Computed values

* am-InGaZnO4, O atom (bonded to 2 In and 2 Ga; 3.09 Å from the defect) at an O vacancy holding one H (charge +1; as H on metal; the missing O was bonded to 3 In and 1 Zn; nearest metals In at 2.1 Å, In at 2.3 Å, In at 2.4 Å, Zn at 2.4 Å and Zn at 3.0 Å): r2SCAN meta-GGA (remark: such values missed their lab check; a learned potential made the glass; the sign means little, as η is near 1) NQCC C_Q for ¹⁷O 1.88 MHz, quadrupolar asymmetry 0.92
* (101)-oriented alpha-cristobalite SiO2 with 4.9 Q3 Si-OH surface sites per nm², band of the O-H stretch of weakly hydrogen-bonded OH bonded to Si (the higher in wavenumber of 2 such; 2 modes per cell) at the reacting site after the step O-H* + HfCl4 → O-HfCl3* + HCl, cell covering 1.6 square nanometres: rev-vdW-DF2 (remark: such values missed their lab check in r2SCAN+rVV10; the product may have lower forms) intensity-weighted centroid of the harmonic frequencies 3644 cm⁻¹